Cu2MgSiSe4 (Pmn21) by r2SCAN with spin-orbit coupling -> Rashba-like share of the spin pattern at the bottom of the conduction band (r2SCAN meta-GGA) 0.00 %, valley splitting Δ_v of the valence band edge at the r²SCAN level 0.000 meV
trigonal ordered Mg₀.₈Cd₀.₂Te (P3m1, no. 156) by r2SCAN with spin-orbit coupling -> Rashba-like share of the spin pattern at the bottom of the conduction band (r2SCAN meta-GGA) 100 %, proportion of conduction band edge spin polarization along one axis, r2SCAN meta-GGA 50 %, overall proportion of CBM spin polarization along one axis from r2SCAN 50 %, valley splitting Δ_v of the valence band edge at the r²SCAN level 0.000 meV
lithium niobite (LiNbO₂) by r2SCAN with spin-orbit coupling -> Rashba-like share of the spin pattern at the bottom of the conduction band (r2SCAN meta-GGA) 0.00 %, valley splitting Δ_v of the valence band edge at the r²SCAN level 0.000 meV
Cd4ZnTe5 (R3m) by r2SCAN with spin-orbit coupling -> Rashba-like share of the spin pattern at the bottom of the conduction band (r2SCAN meta-GGA) 100 %, proportion of conduction band edge spin polarization along one axis, r2SCAN meta-GGA 50 %, overall proportion of CBM spin polarization along one axis from r2SCAN 50 %, valley splitting Δ_v of the valence band edge at the r²SCAN level 0.000 meV